Task: estimate the r2SCAN result for WMo3 (Fm-3m).
Answer: enthalpy of formation 0.0 eV/atom

Task: estimate the r2SCAN result for BaMo2O4(PO4)2 (P21/c).
Answer: bulk elastic modulus 63 GPa

Task: estimate the r2SCAN result for Y6AlSi2 (P-62m).
Answer: enthalpy of formation -0.5 eV/atom

Task: estimate the r2SCAN result for the (100) surface of Ba2AsCl (I41/amd).
Answer: γ_surf 0.3 J/m2

Q: What does rev-vdW-DF2 give for Na3Ba2Cu2 (Cmmm)?
A: The enthalpy of formation is 0.0 eV/atom.

Q: What does r²SCAN+rVV10 give for NdPdBi (F-43m)?
A: The bulk elastic modulus is 85 GPa.

Task: estimate the vdW-DF3-opt2 result for ZrGeTe4 (Cmc21).
Answer: magnetic moment per atom 0.0 μ_B/atom

Q: What does r2SCAN give for V2SiC (P63/mmc)?
A: The twice the first moment of the Eliashberg function α²F(ω) in r2SCAN is 569 meV² and the logarithmic average phonon frequency ω_log is 33.2 meV.

Task: estimate the r2SCAN result for TmZnGe (P63/mmc).
Answer: electrical resistivity due to phonon scattering at room temperature in the direction of highest conductivity, calculated with r²SCAN 21.68 uOhm cm

Q: What does Boltzmann equation in r²SCAN+U give for ScVO3 (Ibca) (temperature: 300) (remark: without scattering by spins)?
A: The average κ_lat (r2SCAN+U, 300 K) is 16.15 W/(m·K), the lattice thermal conductivity along the least conductive direction at room temperature (BTE, r2SCAN+U) is 14.98 W/(m·K) and the κL,max/κL,min at room temperature from the r²SCAN+U phonon BTE is 1.12.

Q: What does r²SCAN, for the best-conducting or the mean polarisation give for Sc3InN2 (P63/mmc) (remark: above a zero of ε1 at 2.65 eV that is too damped to count)?
A: The lowest plasmon energy ħω_p (highest-conductivity or averaged polarization) is 13.13 eV.

Task: estimate the Meep, on r²SCAN+U with the gap of HSE06 result for tetragonal copper chromite (I41/amd).
Answer: ER of the wire-grid polarizer (WGP) at 365 nm 6.7 dB and wire-grid transmittance T at λ = 365 nm 72 %